With r²SCAN, we obtain for cubic CdPt3O4 (space group Pm-3n) a formation energy of -0.6 eV/atom. With r2SCAN+rVV10, we obtain for monoclinic YNbO3 (space group P21) (without spin polarization) an atomic volume of 13 Å³ per atom. With r2SCAN+U, we obtain for monoclinic Cu3HfO4 (space group C2/m) a bulk modulus B0 of 93 GPa. Calculations on rhombohedral Mg3B4 (space group R-3m) (spin-orbit: if heavy) with r2SCAN with the coupling to phonons yield a γ (r2SCAN, with SOC correction if any) of 5.97 mJ/(mol K²).